compound & case & method & remark & result \\
\hline
clean TiN(100) slab & C atom (bonded to 2 H, N and C) of intact adsorbed BuNH2, coverage 0.86 per nm² & r2SCAN ΔSCF on r2SCAN+rVV10 geometries & not checked against measurements & initial-state part of the C 1s shift (relative to C bonded to 2 H, N and C in gaseous BuNH2, after adding the adsorbate-free surface's work function) 0.99 eV \\
Ru(0001)-p(2×2)-O (θ = 1/4, hcp sites) & C atom (bonded to H, 2 C and Hf; one of 10 alike) of intact adsorbed HfCp2Me2, coverage 0.99 per nm² & r2SCAN ΔSCF on r2SCAN+rVV10 geometries & not checked against measurements; at best metastable, as a reacted form is lower & initial-state part of the C 1s shift (relative to C bonded to H, 2 C and Hf in gaseous HfCp2Me2, after adding the adsorbate-free surface's work function) 1.66 eV \\
p(2×2)-O/Ir(111) (0.25 ML, fcc hollow) & C atom (bonded to H and 2 C; one of 4 alike) of intact adsorbed benzotriazole, coverage 0.98 per nm² & r2SCAN ΔSCF on r2SCAN+rVV10 geometries & not checked against measurements & initial-state part of the C 1s shift (relative to C bonded to H and 2 C in gaseous benzotriazole, 1.38 and 1.40 Å from its heavy neighbours, after adding the adsorbate-free surface's work function) 1.42 eV \\
bare NiAl(110) & C atom (bonded to 3 H and N; one of 4 alike) of intact adsorbed SiH2(NMe2)2, coverage 1.08 per nm² & r2SCAN ΔSCF on r2SCAN+rVV10 geometries & not checked against measurements & initial-state part of the C 1s shift (relative to C bonded to 3 H and N in gaseous SiH2(NMe2)2, after adding the adsorbate-free surface's work function) 1.48 eV \\